{"formula": "PF3 on PF3-precovered Rh(111) (precoverage 3.0 nm⁻²)", "case": "in-plane cell area 1.01 nm²", "xc": "rev-vdW-DF2", "shortest bond from adsorbate P to surface Rh [Å]": 2.14, "F-P bond length within the adsorbate [Å]": 1.58}